orthorhombic GaAlNBi [Pmm2]
functional: PBE
atomic volume: 20.1 Å³/atom

TaWMo2Si8 [Cmm2], at 3 GPa
functional: PBE+rVV10L
density of states N(E) averaged over approximately EF ± 0.4 eV: 0.237 states/eV per atom